We ran PBE on RhCo4Ag (No. 174) (under biaxial strain of +3% in the (10-10) plane) and found that its total magnetic moment per atom is 1.32 Bohr magnetons per atom.

We ran PBE0 on CuSe2O5 (No. 15) (under biaxial strain of +1.5% in the (010) plane) (remark: not the ground state) and found that its total magnetic moment per atom is 0.12 Bohr magnetons per atom.